First-principles data

Within r²SCAN, a Ga atom (neighbours O at 1.81, 1.82 and 1.83 Å; H at 1.73 Å; nearest metal Zn at 3.15 Å; 1.73 Å from the defect) at an O vacancy holding two H (charge +1; as two H on metals; the missing O was bonded to 1 Ga and 2 Zn; nearest metals Zn at 1.8 Å, Ga at 2.2 Å, Zn at 2.5 Å, Zn at 3.3 Å and Ga at 3.7 Å) in reduced-density amorphous InGaZnO4 (ρ = 5.53 g cm⁻³) (remark: a learned potential made the glass; the structure isn't a minimum in HSE06; this form is never the stable one in HSE06) is found to have a net s spin on the atom (in its PAW sphere) of -0.002 electrons, a net p spin on the atom (in its PAW sphere) of 0.010 electrons and a net d spin on the atom (in its PAW sphere) of 0.011 electrons.